Calculated properties

compound & space group & case & functional & remark & result \\
\hline
ZrSiO4 & I41/amd & P on Si's site next to a vacancy of O, charge 0, spin 1/2, about Cs symmetry, nucleus: Zr with 7 O at 2.12 to 2.28 Å, 3.67 Å from the atom with the most spin & PBEsol on HSE06 geometries & - & Voronoi spin population of the atom 0.177 electrons \\
V_O+H near the interface of the HfO$_2$/SiO$_2$/Si(001) stack (model 2) & - & depth 0.0 Å in the Si, upper (001) face against SiO$_2$, interface 1 & HISS & one site in one model; not checked against measurements & binding energy of H relative to a free H atom (positive if bound), charge state 0 before and after binding 1.47 eV; hydrogen binding energy referenced to the free atom for a Fermi level at the silicon valence band edge (positive when bound) 2.52 eV; energy required to remove H as a free atom with E$_F$ at the center of the Si bandgap 1.82 eV; energy gained on binding a free hydrogen atom when the Fermi level lies at the conduction band minimum of silicon 1.68 eV \\
Ta2Si & I4/mcm & free-standing 0.73 nm thick (110) film, 7 atomic layers, both faces Ta-terminated and cut 0.75 Å above the next Si layer & r²SCAN & - & optimized spacing between layers 1 and 2, counted from the top surface 0.181 Å; optimized spacing between layers 2 and 3, counted from the top surface 0.958 Å; optimized spacing between layers 3 and 4, counted from the top surface 1.377 Å \\
amorphous La2Si2O7 & - & reaction Si-O + H2 → Si-H + H-O of one molecule with one Si-O bond, at one 1.63 Å bond picked as typical, with the attacked Si bonded to 4 O, and the leaving O to 1 Si and 2 La at angles of 103° and 134° to the bond & PBE0-D3(BJ) on r²SCAN+rVV10 geometries & a learned potential made the glass & computed E$_{LUMO}$ − E$_{HOMO}$ at Γ for the starting cell without the molecule 6.68 eV; computed E$_g$(Γ) of the cell in the reactant complex 6.69 eV; computed cell bandgap at the Γ point after the reaction 6.63 eV \\